| Crystal | Case | Functional | Remark | Result |
|---|---|---|---|---|
| parallel bilayer of PtS2 on HfS2 midway between AbC AbC and AbC BcA stacking | stacking notation starts at the bottom, capitals mark anions, common in-plane lattice imposed on the layers | optB86b-vdW | not checked against measurements; sensitive to the choice of valence shells | ΔE$_{stack}$ vs. AbC AbC 31.89 meV per unit cell; vertical separation between the closest atomic planes of neighboring layers 3.053 Å |
| parallel bilayer of HfSe2 on ZrSe2 midway between AbC AbC and AbC BcA stacking | stacking notation starts at the bottom, capitals mark anions, common in-plane lattice imposed on the layers | r²SCAN+rVV10 | not checked against measurements | ΔE$_{stack}$ vs. AbC AbC 27.42 meV per unit cell; vertical separation between the closest atomic planes of neighboring layers 3.267 Å; change in electrostatic potential from the bottom vacuum to the top vacuum 29.5 mV |
| a parallel bilayer of PtSe2 on HfS2 in AbC CaB stacking | sites lettered from the bottom, anions in capitals, strained to a common lattice | optB86b-vdW | not checked against measurements; sensitive to the choice of valence shells | ΔE$_{stack}$ vs. AbC AbC 82.63 meV per unit cell; vertical separation between the closest atomic planes of neighboring layers 3.606 Å |
| a parallel bilayer of PtSe2 on SnS2 midway between AbC AbC and AbC BcA stacking | sites lettered from the bottom, anions in capitals, strained to a common lattice | r²SCAN+rVV10 | not checked against measurements | ΔE$_{stack}$ vs. AbC AbC 15.26 meV per unit cell; vertical separation between the closest atomic planes of neighboring layers 3.184 Å; change in electrostatic potential from the bottom vacuum to the top vacuum -34.6 mV |
| parallel bilayer of PtSe2 on HfSe2 with its upper layer shifted 7/12 of the cell's long diagonal from AbC CaB stacking | sites lettered from the bottom, anions in capitals, strained to a common lattice, AbC AbC is at 1/3 | r²SCAN+rVV10 | not checked against measurements | ΔE$_{stack}$ vs. AbC AbC 24.66 meV per unit cell; vertical separation between the closest atomic planes of neighboring layers 3.239 Å; change in electrostatic potential from the bottom vacuum to the top vacuum -24.9 mV |
| parallel bilayer of SnSe2 midway between AbC AbC and AbC BcA stacking | site letters run upward through the stack, cations lowercase and anions uppercase | r²SCAN+rVV10 | not checked against measurements | ΔE$_{stack}$ vs. AbC AbC 25.37 meV per unit cell; vertical separation between the closest atomic planes of neighboring layers 3.289 Å |
| parallel bilayer of SnS2 on ZrS2 in AbC CaB stacking | stacking notation starts at the bottom, capitals mark anions, common in-plane lattice imposed on the layers | r²SCAN+rVV10 | not checked against measurements | ΔE$_{stack}$ vs. AbC AbC 74.42 meV per unit cell; vertical separation between the closest atomic planes of neighboring layers 3.647 Å; change in electrostatic potential from the bottom vacuum to the top vacuum 101.8 mV |
| parallel bilayer HfSe$_{2}$ with AbC BcA stacking | site letters run upward through the stack, cations lowercase and anions uppercase | LDA | not checked against measurements; rough, as the gap is nearly or fully closed | ΔE$_{stack}$ vs. AbC AbC 46.61 meV per unit cell; vertical separation between the closest atomic planes of neighboring layers 3.081 Å; rigid-layer shear (C) mode frequency 6.9 1/cm; LB mode frequency (rigid-layer approximation) 27.0 1/cm |
| parallel bilayer of HfS2 on ZrS2 midway between AbC AbC and AbC BcA stacking | stacking notation starts at the bottom, capitals mark anions, common in-plane lattice imposed on the layers | HSE06-D3(BJ) on r²SCAN+rVV10 geometries | not checked against measurements; sensitive to the layer spacing, which this method didn't relax | ΔE$_{stack}$ vs. AbC AbC 35.46 meV per unit cell |
| parallel bilayer of SnS2 with its upper layer shifted 1/6 of the cell's long diagonal from AbC CaB stacking | sites lettered from the bottom, anions in capitals, AbC AbC is at 1/3 | r²SCAN+rVV10 | not checked against measurements | ΔE$_{stack}$ vs. AbC AbC 47.74 meV per unit cell; vertical separation between the closest atomic planes of neighboring layers 3.480 Å |
| parallel bilayer of PtSe2 on ZrS2 with its upper layer shifted 1/6 of the cell's long diagonal from AbC CaB stacking | sites lettered from the bottom, anions in capitals, strained to a common lattice, AbC AbC is at 1/3 | r²SCAN+rVV10 | not checked against measurements | ΔE$_{stack}$ vs. AbC AbC 54.87 meV per unit cell; vertical separation between the closest atomic planes of neighboring layers 3.403 Å; change in electrostatic potential from the bottom vacuum to the top vacuum 102.7 mV |
| parallel heterobilayer of SnS$_{2}$ on HfS$_{2}$ with AbC BcA stacking | stacking notation starts at the bottom, capitals mark anions, common in-plane lattice imposed on the layers | optB86b-vdW | not checked against measurements; sensitive to the choice of valence shells | ΔE$_{stack}$ vs. AbC AbC 15.42 meV per unit cell; vertical separation between the closest atomic planes of neighboring layers 3.060 Å |
| parallel bilayer of ZrSe2 in AbC CaB stacking | site letters run upward through the stack, cations lowercase and anions uppercase | optB86b-vdW | not checked against measurements; sensitive to the choice of valence shells | ΔE$_{stack}$ vs. AbC AbC 91.83 meV per unit cell; vertical separation between the closest atomic planes of neighboring layers 3.568 Å |
| parallel bilayer of PtSe2 with its upper layer shifted 5/6 of the cell's long diagonal from AbC CaB stacking | sites lettered from the bottom, anions in capitals, AbC AbC is at 1/3 | r²SCAN+rVV10 | not checked against measurements | ΔE$_{stack}$ vs. AbC AbC 70.58 meV per unit cell; vertical separation between the closest atomic planes of neighboring layers 3.506 Å |